{"formula": "ScNiC₂", "sg": "Amm2", "xc": "revTPSS", "density of states within about 0.2 eV of the Fermi level [states/eV per atom]": 0.348, "mean Fermi velocity [10⁵ m/s]": 3.113}
{"formula": "Hf₂Ge", "sg": "I4/mcm", "case": "-1% biaxial strain in the (001) plane", "xc": "HSE06 hybrid DFT", "density of states within about 0.2 eV of the Fermi level [states/eV per atom]": 0.358, "energy relative to the unstrained cell [meV/atom]": 3.151, "mean in-plane stress, positive in tension [GPa]": -2.537}
{"formula": "FeB-type TiSi", "sg": "Pnma", "case": "+2.25% shear strain between [100] and [010]", "xc": "revTPSS", "density of states within about 0.2 eV of the Fermi level [states/eV per atom]": 0.290, "energy relative to the unstrained cell [meV/atom]": 3.942, "shear stress [GPa]": 3.863}
{"formula": "MgCdAg₂", "sg": "Fm-3m", "xc": "r2SCAN meta-GGA", "density of states within about 0.2 eV of the Fermi level [states/eV per atom]": 0.253, "mean Fermi velocity [10⁵ m/s]": 14.26, "Drude plasma energy (mean over directions) [eV]": 8.737, "resistivity times mean free path, ρλ (mean over directions) [10⁻¹⁶ Ω m²]": 9.389}
{"formula": "TiCuGe", "sg": "P-62m", "case": "on the lattice of TiPdGe", "xc": "HSE06 hybrid DFT", "density of states within about 0.2 eV of the Fermi level [states/eV per atom]": 0.653}
{"formula": "Sn5GeSi3C", "sg": "Cm", "case": "-1.5% biaxial strain in the (001) plane", "xc": "HSE06 hybrid DFT", "density of states within about 0.2 eV of the Fermi level [states/eV per atom]": 0.034, "energy relative to the unstrained cell [meV/atom]": 4.548, "mean in-plane stress, positive in tension [GPa]": -1.988}
{"formula": "SnGe4C", "sg": "I-4m2", "case": "at 3 GPa", "xc": "DFT (PBEsol)", "density of states within about 0.2 eV of the Fermi level [states/eV per atom]": 0.244}
{"formula": "CaY₂Te₃", "sg": "P-3m1", "xc": "DFT-LDA", "density of states within about 0.2 eV of the Fermi level [states/eV per atom]": 0.406}
{"formula": "Ni₂AuZn₃", "sg": "P4/mmm", "case": "on the lattice of Ni2AuCu3", "xc": "r2SCAN meta-GGA", "remark": "doubtful", "density of states within about 0.2 eV of the Fermi level [states/eV per atom]": 0.405}
{"formula": "ZrPtSe2Te2", "sg": "P3m1", "xc": "HSE06 hybrid DFT", "density of states within about 0.2 eV of the Fermi level [states/eV per atom]": 0.106}
{"formula": "HfBC", "sg": "P6₃/mmc", "xc": "r²SCAN+D3(BJ)-ATM", "density of states within about 0.2 eV of the Fermi level [states/eV per atom]": 0.362, "Drude plasma energy (mean over directions) [eV]": 7.533, "Drude plasma energy (in the basal plane) [eV]": 7.341, "Drude plasma energy (along c) [eV]": 7.902, "resistivity times mean free path, ρλ (mean over directions) [10⁻¹⁶ Ω m²]": 6.826, "resistivity times mean free path, ρλ (in the basal plane) [10⁻¹⁶ Ω m²]": 7.122}
{"formula": "B2 CoAl", "sg": "Pm-3m", "case": "+2% biaxial strain in the (111) plane", "xc": "DFT-LDA", "density of states within about 0.2 eV of the Fermi level [states/eV per atom]": 0.503, "mean Fermi velocity [10⁵ m/s]": 3.059, "energy relative to the unstrained cell [meV/atom]": 12.65, "mean in-plane stress, positive in tension [GPa]": 8.781}
{"formula": "CoAg₂SnTe₄", "sg": "I-42m", "xc": "MS0", "remark": "not the ground state", "density of states within about 0.2 eV of the Fermi level [states/eV per atom]": 0.167, "spin polarisation near the Fermi level [%]": -0.24, "largest spin moment on one atom [μB]": 2.345}
{"formula": "VCo3Al2", "sg": "P4/mmm", "case": "+2.4% uniaxial strain along [001], other dimensions held", "xc": "PBEsol+SOC", "density of states within about 0.2 eV of the Fermi level [states/eV per atom]": 0.762, "largest spin moment on one atom [μB]": 0.679, "largest orbital moment on one atom, in size [μB]": 0.020}
{"formula": "ε-Co₃N", "xc": "DFT (PBEsol)", "density of states within about 0.2 eV of the Fermi level [states/eV per atom]": 1.204, "spin polarisation near the Fermi level [%]": -42.99, "largest spin moment on one atom [μB]": 0.841}
{"formula": "GeSi₃C₆", "sg": "Cm", "case": "at 5 GPa", "xc": "GFN1-xTB (tight binding)", "remark": "doubtful: it relaxed to a cell whose proportions differ from the given one's by over 8%", "density of states within about 0.2 eV of the Fermi level [states/eV per atom]": 0.370}